Computed values

- gas-phase reaction PbEt2 → PbHEt + C2H4: PBE0-D3(BJ) (remark: not checked against measurements; the saddle lies below the separated products) ΔH^‡(298 K), single step 95.0 kJ/mol, single-step entropy of activation, ΔS‡, at 298 K and 1 bar -12 J/(mol K)
- gas-phase reaction Ru(C2H5)Cp(CO)2 + C6H5OH → Ru(OC6H5)(C2H5)(CO)2 + CpH, second reactant: a molecular model of a phenolic hydroxyl; surface modeled: an oxidised carbon mask, or a resist: ωB97M-V//ωB97X-D3(BJ) (remark: not checked against measurements; the saddle lies below the separated products; part of the path wasn't followed, so the barrier may be higher) Δ‡H at 298 K (singlet PES, referenced to separated reactants) 123.0 kJ/mol
- gas-phase reaction AsEt3 + H2O → AsEt2(OH) + C2H6: PBE0-D3(BJ) (remark: not checked against measurements; the barrier from the reactants' complex may be much higher) one-step barrier height in enthalpy at 298 K with respect to the free reactants 248.3 kJ/mol, ΔS^‡ of the elementary step at 298 K and 1 bar, vs. separated reactants -145 J/(mol K)
- the gas-phase reaction SiMe3Cl + HF → SiMe2FCl + CH4: ωB97M-V//PBE0-D3(BJ) (remark: not checked against measurements; the barrier from the reactants' complex may be much higher) one-step barrier height in enthalpy at 298 K with respect to the free reactants 131.5 kJ/mol, single-step Gibbs energy of the transition state relative to separated reactants at 298 K and 1 bar 173 kJ/mol, single-step Gibbs energy of the transition state relative to separated reactants at 500 K and 1 bar 203 kJ/mol, single-step Gibbs energy of the transition state relative to separated reactants at 700 K and 1 bar 234 kJ/mol
- the gas-phase reaction WOCl4 + H2 → W(O)HCl3 + HCl: r²SCAN-D4//PBE0-D3(BJ) (remark: not checked against measurements) one-step barrier height in enthalpy at 298 K with respect to the free reactants 147.5 kJ/mol
- the gas-phase silylation HfI4 + Si2H6 → Hf(SiH3)I3 + SiH3I: ωB97M-V//ωB97X-D3(BJ) (remark: not checked against measurements) Δ‡H at 298 K (singlet PES, referenced to separated reactants) 135.7 kJ/mol
- gas-phase reaction BiH2(hmds) → BiH + SiMe3(NHSiMe3), hmds: bis(trimethylsilyl)amido: PBE0-D3(BJ) (remark: not checked against measurements; the products need a change of spin) ΔH^‡(298 K), single step 133.7 kJ/mol, single-step entropy of activation, ΔS‡, at 298 K and 1 bar 2 J/(mol K)
- bimolecular gas-phase O-transfer step from MoO2Br2 + CO to MoOBr2 + CO2: r²SCAN-D4//ωB97X-D3(BJ) (remark: the same calculation in ωB97M-V missed its lab check on activation energies) enthalpy barrier at 298 K with respect to the free reactants on the triplet potential energy surface 231.2 kJ/mol
- gas-phase reaction Al(CH3)2Cp → Al(CH2)Cp + CH4: optB88-vdW//PBE0-D3(BJ) (remark: the same calculation in ωB97M-V missed its lab check on main-group barriers) ΔH‡_298 (single step) 283.7 kJ/mol
- gas-phase reaction Hf(MeCp)2(CH3)2 + Si(OH)(NH2)3 → Hf(OSi(NH2)3)(MeCp)(CH3)2 + MeCpH, second reactant: a molecular model of a silanol on nitride; surface modeled: silicon nitride; MeCpH: 1-methylcyclopentadiene: r²SCAN-D4//ωB97X-D3(BJ) (remark: not checked against measurements; part of the path wasn't followed, so the barrier may be higher) Δ‡H at 298 K (singlet PES, referenced to separated reactants) 41.2 kJ/mol
- gas-phase reaction InH2(NMe2) → InH + HNMe2: CCSD(T)//PBE0-D3(BJ) (remark: not checked against measurements) ΔH^‡(298 K), single step 189.9 kJ/mol
- gas-phase reaction Cu(acac)2 → Cu(acac)(CH3) + CH3C(O)CHCO, acac: acetylacetonate: ωB97M(2)//PBE0-D3(BJ) (remark: the same calculation in ωB97M-V missed its lab check on main-group barriers; the saddle lies below the separated products; a bond opens before this saddle, over an unknown barrier) ΔH‡_298 (single step) 217.1 kJ/mol
- gas-phase reaction Ru(C2H5)Cp(CO)2 + Si(OH)(NH2)3 → Ru(OSi(NH2)3)(C2H5)(CO)2 + CpH, second reactant: a molecular model of a silanol on nitride; surface modeled: silicon nitride: ωB97M-V//ωB97X-D3(BJ) (remark: not checked against measurements; the saddle lies below the separated products; another of the model's groups binds in the highest saddle, which may lie too low; part of the path wasn't followed, so the barrier may be higher) Δ‡H at 298 K (singlet PES, referenced to separated reactants) 78.8 kJ/mol
- gas-phase reaction Ti(NHMe)(OMe)3 → TiH(OMe)3 + HN=CH2: CCSD(T)//PBE0-D3(BJ) (remark: not checked against measurements; the saddle lies below the separated products) ΔH^‡(298 K), single step 183.8 kJ/mol
- gas-phase reaction Sc(Me-amd)Cp2 → Sc(CH3)Cp2 + CH3NCNCH3, Me-amd: N,N'-dimethylacetamidinate: r²SCAN-D4//PBE0-D3(BJ) (remark: the same calculation in ωB97M-V missed its lab check on main-group barriers; the saddle lies below the separated products; a bond opens before this saddle, over an unknown barrier) ΔH‡_298 (single step) 226.7 kJ/mol
- gas-phase reaction BH2(OiPr) → BH + iPrOH: ωB97M(2)//PBE0-D3(BJ) (remark: not checked against measurements; the saddle lies below the separated products) ΔH^‡(298 K), single step 461.8 kJ/mol
- vapor-phase conversion of NbBr5 and SiH2Cl2 into NbBr4Cl and SiH2BrCl by exchange of ligands: r²SCAN-D4//ωB97X-D3(BJ) (remark: not checked against measurements) Δ‡H at 298 K (singlet PES, referenced to separated reactants) 71.9 kJ/mol
- gas-phase reaction ZnMe(NEt2) → ZnHMe + EtN=CHMe: PBE0-D3(BJ) (remark: not checked against measurements) ΔH^‡(298 K), single step 166.6 kJ/mol, single-step entropy of activation, ΔS‡, at 298 K and 1 bar 2 J/(mol K)
- oxidative addition CuI(g) + NH3(g) → CuH(NH2)I(g): r²SCAN-D4//ωB97X-D3(BJ) (remark: the same calculation in ωB97M-V missed its lab check on activation energies) enthalpy barrier at 298 K with respect to the free reactants on the triplet potential energy surface 200.8 kJ/mol
- the gas-phase reaction CH3CH(OH)CH2NCH2 → CH3CHCHNCH2 + H2O: CCSD(T)//PBE0-D3(BJ) (remark: the same calculation in ωB97M-V missed its lab check on main-group barriers) ΔH‡_298 (single step) 266.2 kJ/mol
- the gas-phase reaction Al(CH3CH2CH2CH2)(CH3)2 → AlH(CH3)2 + CH3CH2CHCH2: CCSD(T)//PBE0-D3(BJ) (remark: the same calculation in ωB97M-V missed its lab check on main-group barriers) ΔH‡_298 (single step) 121.3 kJ/mol
- SiF4 + SiCl2 → SiCl2FSiF3 (insertion, gas phase): r²SCAN-D4//ωB97X-D3(BJ) (remark: the same calculation in ωB97M-V missed its lab check on activation energies) Δ‡H at 298 K (singlet PES, referenced to separated reactants) 53.8 kJ/mol
- the gas-phase insertion SiH3N(CH3)2 + SiCl2 → CH3N(CH3)SiH2SiHCl2: CCSD(T)//ωB97X-D3(BJ) (remark: the same calculation in ωB97M-V missed its lab check on activation energies) Δ‡H at 298 K (singlet PES, referenced to separated reactants) 32.9 kJ/mol
- the gas-phase ligand exchange ZrCl4 + SiH3N(CH3)2 → Zr(N(CH3)2)Cl3 + SiH3Cl: PBE0-D3(BJ)//ωB97X-D3(BJ) (remark: not checked against measurements) Δ‡H at 298 K (singlet PES, referenced to separated reactants) 19.2 kJ/mol